Simulation summary

formula  symmetry  system  functional  remark  result
Ag2MoTe4  I-42m  -  LMBJ  doubtful: the gap is so narrow that the bands may be inverted  hole mass (harmonic mean over directions) 0.559 m_e
Sc₉In₂GaN₃  P-3m1, no. 164  -  DFT-PBEsol  -  volume 17.0 Å³/atom
MnCoZn₂  P4/mmm, no. 123  -  DFT-HSE06  -  calculated band gap 0.00 eV
Lu3Ga2Al2N7  R3m  -  DFT-r2SCAN  -  volume 10.8 Å³/atom
FeCoNi₆B₄  Amm2, no. 38  -  DFT-r2SCAN  -  lattice constant a 4.172 Å; lattice constant b 7.119 Å; lattice constant c 6.989 Å; density 8.162 g/cm³; mean distance to the nearest neighbour 2.097 Å; shortest distance from B to its first shell of neighbours 2.035 Å
MgLa₂HfO₆  R-3, no. 148  -  DFT-HSE06  -  calculated band gap 6.38 eV
MnCo₂Al₂Ga₂  F222, no. 22  -  LDA (VWN)  -  density of states within about 0.4 eV of the Fermi level 0.661 states/eV per atom; spin polarisation near the Fermi level -31.54 %; largest spin moment on one atom 1.361 μB
cubic BaNbO₃  -  -  revTPSS  -  density of states within about 0.2 eV of the Fermi level 0.250 states/eV per atom
GeIF₃  Cmc2₁, no. 36  at 3 GPa  HSE06+D3  -  calculated band gap 3.99 eV
MnCu₂NiTe₄  P-42m, no. 111  -  DFT-PBEsol  -  density of states within about 0.4 eV of the Fermi level 0.658 states/eV per atom; largest spin moment on one atom 2.997 μB
YInCO  R-3m, no. 166  -  DFT-PBEsol  -  elastic constant C13 82.58 GPa; elastic constant C33 216.8 GPa; elastic constant C44 54.50 GPa; Poisson's ratio (Hill average) 0.270; longitudinal speed of sound in a polycrystal 6.132 km/s; transverse speed of sound in a polycrystal 3.441 km/s
Y₃Ni₂Cu₃  P-62m, no. 189  -  MACE-MPA-0 (machine-learned potential)  without LO-TO splitting  highest zone-center phonon frequency 175 cm-1